Simulation summary

When the initial uptake of tricarbonyl(trimethylenemethane)ruthenium with no inhibitor on bare Ru(0001) versus 4H-SiC(0001), with one OH on each top Si atom (partial pressure of the precursor: 10 Pa) is calculated with transition-state theory on rev-vdW-DF2//r²SCAN+rVV10 (no better than guessing on published processes) (remark: this method missed its lab check on sticking probabilities; first steps on ideal surfaces, not a film's selectivity; this approach missed its lab check on selectivity; uptake on Ru(0001) may be too high; uptake on hydroxylated SiC may be too high), the log10 of the uptake rate on Ru(0001) over that on hydroxylated SiC (150 °C) is 22.6, the log10 of the uptake rate on Ru(0001) over that on hydroxylated SiC (250 °C) is 19.0 and the log10 of the uptake rate on Ru(0001) over that on hydroxylated SiC (350 °C) is 16.5.